{"compound": "KMo2O5", "space_group": "Immm", "system": "(001) surface", "method": "r²SCAN", "vacuum work function [eV]": 1.1}